Calculated properties

With DFT-HSE06, we obtain for Ac<sub>2</sub>CdMnO<sub>6</sub> (C2/m, No. 12) a max. abs. magnetic moment per Mn atom (within atomic spheres) of 2.66 μB. Calculations on V<sub>3</sub>O<sub>7</sub> (P2<sub>1</sub>, No. 4) with DFT-HSE06 yield a max. abs. magnetic moment per V atom (within atomic spheres) of 0.73 μB. With DFT-HSE06, we obtain for Al<sub>2</sub>RhBr<sub>8</sub> (C2/m, No. 12) a max. abs. magnetic moment per Rh atom (within atomic spheres) of 0.76 μB. With DFT-HSE06, we obtain for Ni<sub>5</sub>SnS<sub>2</sub> (I4/mmm, No. 139) a max. abs. magnetic moment per Ni atom (within atomic spheres) of 0.77 μB and a max. abs. magnetic moment per S atom (within atomic spheres) of 0.11 μB. Calculations on Cs<sub>2</sub>N<sub>2</sub>Br (C2/m, No. 12) with DFT-HSE06 yield a max. abs. magnetic moment per N atom (within atomic spheres) of 0.14 μB. Calculations on BaCaCoF<sub>6</sub> (P-31c, No. 163) with DFT-HSE06 yield a max. abs. magnetic moment per Co atom (within atomic spheres) of 2.67 μB. With DFT-HSE06, we obtain for Sr6Rh5O15 (R32) a max. abs. magnetic moment per Rh atom (within atomic spheres) of 0.55 μB. With DFT-HSE06, we obtain for K<sub>3</sub>Li<sub>2</sub>VF<sub>8</sub> (P-3m1, No. 164) a max. abs. magnetic moment per V atom (within atomic spheres) of 1.54 μB. Calculations on Rb<sub>2</sub>NaFeOF<sub>5</sub> (I4mm, No. 107) with DFT-HSE06 yield a max. abs. magnetic moment per Fe atom (within atomic spheres) of 3.10 μB and a max. abs. magnetic moment per O atom (within atomic spheres) of 0.13 μB. Calculations on FeAl<sub>2</sub>O<sub>4</sub> (Imma, No. 74) with DFT-HSE06 yield a max. abs. magnetic moment per Fe atom (within atomic spheres) of 3.42 μB. Calculations on BaLaFeTiO6 (F-43m) with DFT-HSE06 yield a max. abs. magnetic moment per Fe atom (within atomic spheres) of 4.03 μB. Calculations on Ag<sub>3</sub>ClF<sub>5</sub> (C2/m, No. 12) with DFT-HSE06 yield a max. abs. magnetic moment per Ag atom (within atomic spheres) of 0.57 μB and a max. abs. magnetic moment per F atom (within atomic spheres) of 0.15 μB.